Computed values

compound  system  theory  remark  result
amorphous SiO2 with 4.1 OH per nm², carrying the product of Ru(chd)(CO)3 → Ru(chd)(CO)2* + CO  H2 adsorbed, 10 Pa gas pressure, 1.45 nm² cell  transition-state theory on ωB97M-V//r2SCAN+rVV10  not checked against measurements; one patch of a glass that a learned potential made; the precursor's own reaction is doubtful; the slab has a lower form  log10 of the equilibrium fractional coverage by the intact molecule, ignoring reactions (250 °C) -7.3
amorphous Si3N4 with 4.3 NH2 and 4.3 NH per 100 Å² of surface  tetrakis(dimethylamido)hafnium adsorbed on a full inhibitor layer of butanoic acid (bound by nPrCOOH + NH2* → C4H7O2* + NH3; 4.3 per nm²), 10 Pa gas pressure, 1.16 nm² cell  transition-state theory on ωB97M-V//r2SCAN+rVV10  not checked against measurements; one patch of a glass that a learned potential made; the slab has a lower form; with estimated vibrations  log10 of the equilibrium fractional coverage by the intact molecule, ignoring reactions (250 °C) -8.3
pristine Ru(0001)  tricarbonyl(2,3-dimethylbutadiene)ruthenium adsorbed, 10 Pa gas pressure, 1.01 nm² cell  transition-state theory on rev-vdW-DF2//r2SCAN+rVV10  this method missed its lab check on desorption  log10 of the equilibrium fractional coverage by the intact molecule, ignoring reactions (250 °C) 0.0
pristine W(110)  (cyclopentadienyl)tris(dimethylamido)hafnium adsorbed on a full inhibitor layer of hexafluoroacetylacetone (enol) (bound by Hhfac → C5HO2F6* + ½ H2; 2.0 per nm²), 10 Pa gas pressure, 1.48 nm² cell  transition-state theory on r2SCAN+rVV10  not checked against measurements; with estimated vibrations  log10 of the equilibrium fractional coverage by the intact molecule, ignoring reactions (250 °C) -5.9
pristine Pt(111)  MoO2Cl2 adsorbed on a full inhibitor layer of ethanol (bound by EtOH → C2H5O* + ½ H2; 4.2 per nm²), 10 Pa gas pressure, 1.67 nm² cell  transition-state theory on rev-vdW-DF2//r2SCAN+rVV10  not checked against measurements; the reference layer relaxed to a lower form; with estimated vibrations  log10 of the equilibrium fractional coverage by the intact molecule, ignoring reactions (400 °C) -11.1
amorphous HfO2 with 6.7 OH/nm²  dimethylbis(methylcyclopentadienyl)hafnium adsorbed, 10 Pa gas pressure, 1.19 nm² cell  transition-state theory on HSE06-D3(BJ)//r2SCAN+rVV10  not checked against measurements; crowded by its periodic images; one patch of a glass that a learned potential made  log10 of the equilibrium fractional coverage by the intact molecule, ignoring reactions (250 °C) 0.0
bare TiN(100)  aniline adsorbed, 1.16 nm² cell, gas at 10 Pa  transition-state theory on r2SCAN+rVV10  not checked against measurements  log10 of the equilibrium fractional coverage by the intact molecule, ignoring reactions (250 °C) -1.3
pristine Cu(111)  tricarbonyl(trimethylenemethane)ruthenium adsorbed on a full inhibitor layer of ethanol (bound by EtOH → C2H5O* + ½ H2; 4.7 per nm²), less one molecule per cell,, 10 Pa gas pressure, 1.48 nm² cell  transition-state theory on rev-vdW-DF2//r2SCAN+rVV10  not checked against measurements; the inhibitors move aside, over an unknown barrier; with estimated vibrations  log10 of the equilibrium fractional coverage by the intact molecule, ignoring reactions (250 °C) -10.0
germanium (100) surface, 2×1 dimer reconstruction, with one hydrogen atom on each dimer atom  SiH3Cl adsorbed, 10 Pa gas pressure, 1.28 nm² cell  transition-state theory on ωB97M-V//r2SCAN+rVV10  not checked against measurements  log10 of the equilibrium fractional coverage by the intact molecule, ignoring reactions (250 °C) -8.4
pristine Mo(110)  tricarbonyl(cycloheptatriene)molybdenum adsorbed on a full inhibitor layer of aniline (bound by aniline → C6H6N* + ½ H2; 2.6 per nm²), 10 Pa gas pressure, 1.54 nm² cell  transition-state theory on r2SCAN+rVV10  not checked against measurements; with estimated vibrations  log10 of the equilibrium fractional coverage by the intact molecule, ignoring reactions (250 °C) -7.7
amorphous TiO2 with 4.1 OH/nm²  bis(ethylcyclopentadienyl)ruthenium adsorbed on a full inhibitor layer of bis(dimethylamino)dimethylsilane (bound by SiMe2(NMe2)2 + H* → SiC4H12N* + C2H7N; 2.0 per nm²), less one molecule per cell,, 10 Pa gas pressure, 1.46 nm² cell  transition-state theory on HSE06-D3(BJ)//r2SCAN+rVV10  not checked against measurements; one patch of a glass that a learned potential made; with estimated vibrations  log10 of the equilibrium fractional coverage by the intact molecule, ignoring reactions (250 °C) -4.0
bare TiSi2(001) in the C54 phase  HfCl4 adsorbed on a full inhibitor layer of butylphosphonic acid (bound by BuPO3H2 → PC4H10O3* + H*; 3.8 per nm²), 10 Pa gas pressure, 1.57 nm² cell  transition-state theory on rev-vdW-DF2//r2SCAN+rVV10  not checked against measurements; the slab has a lower form; with estimated vibrations  log10 of the equilibrium fractional coverage by the intact molecule, ignoring reactions (250 °C) -4.2